First-principles data

ZrMoC (P31m), on the lattice of TiMoC by r²SCAN → intrinsic resistivity at 300 K 77.0 μΩ·cm
PdPtAs4 (P21/c) by LDA → cell volume per atom 17.5 Å^3/atom
Te2As2S (R-3m), at 4 GPa by PET-MAD-S 1.6+D3(BJ) (machine-learned potential) → cell volume per atom 23.4 Å^3/atom
MgCd2ZnSSe3 (Pm, #6) by optB88-vdW → cell volume per atom 26.2 Å^3/atom
MgZnGa (P6_3/mmc, #194) by PET-OMat-S (machine-learned potential) → lowest zone-centre optic mode frequency (negative when imaginary) -45.73 1/cm
Sr2GeSiN4 (I-4, #82) by optB88-vdW → CBM effective mass 0.34 m₀
MgZn3S3Te (Pmn21) by PBEsol → orientationally averaged effective hole mass (harmonic average) 0.441 m₀, modulus of rigidity (Hill average) 25.10 GPa, VRH-averaged elastic modulus E 66.60 GPa, ν_VRH 0.327, polycrystalline longitudinal elastic wave velocity vl 4.828 km s⁻¹
Eu2NiPdZn2Al4 (Amm2, #38) by PBEsol+U → D(E) averaged from about 0.4 eV below to about 0.4 eV above EF 0.613 states/eV per atom, spin polarisation near the Fermi level 7.70 %, maximum atom-resolved spin moment 6.701 μB
BaIr2Cu (R3m, #160) by HISS → D(E) averaged from about 0.2 eV below to about 0.2 eV above EF 0.645 states/eV per atom, mean magnitude of the group velocity on the Fermi surface 3.225 10⁵ m/s
CuCdSn2Sb4 (I-4, #82) by r²SCAN → cell volume per atom 32.1 Å^3/atom
CsNaAsH (P3m1) by PBEsol (remark: doubtful) → mean electronic dielectric constant ε∞ 5.353, n∞ (orientational average) 2.314
Ti2GaN (R-3m), at 5 GPa by rev-vdW-DF2 → cell volume per atom 12.6 Å^3/atom